Simulation summary

Calculations on a neutral Zr vacancy in a sheet of Zr3TiS8 (36-atom cell, from the pure elements) with DFT-r2SCAN yield an energy of formation of 7.03 eV. Calculations on neutral interstitial Pt in SrPt$_{2}$O$_{6}$ (space group P$\bar{3}$1m) (relative to the pure elements, supercell of 27 atoms) with DFT-r2SCAN yield an energy of formation of -1.87 eV. With TM, we obtain for a neutral In vacancy (3-fold site) in IrIn3 (space group Cmcm) (24-atom cell, In-rich) (remark: doubtful: it includes the strain energy of another functional's geometry) an energy of formation of 2.04 eV. With PET-MAD-S 1.6 (machine-learned potential), we obtain for a neutral missing Ga atom in Nb$_{4}$NiGa (space group P4/mcc) (relative to the pure elements, supercell of 24 atoms) an energy of formation of 2.84 eV. With optB88-vdW, we obtain for a neutral Na-on-Au antisite in NaAu3TiTe4 (space group P-43m) (36-atom cell, from the pure elements) (remark: doubtful: it includes the strain energy of another functional's geometry) an energy of formation of -1.01 eV. With DFT-HSE06, we obtain for a neutral Cu vacancy (5-fold site) in K2Y4Cu4Se9 (space group C2/m) (38-atom cell, from the pure elements) (remark: doubtful: it includes the strain energy of another functional's geometry) an energy of formation of 1.10 eV. With r2SCAN+rVV10, we obtain for a neutral Sr interstitial in Cs2SrMnBr6 (space group P-3m1) (30-atom cell, from the pure elements) an energy of formation of 1.30 eV. With DFT-PBEsol, we obtain for a neutral missing Hg atom (site 2 of 3) in wattersite CrHg$_{5}$O$_{6}$ (relative to the pure elements, supercell of 24 atoms) an energy of formation of 1.28 eV.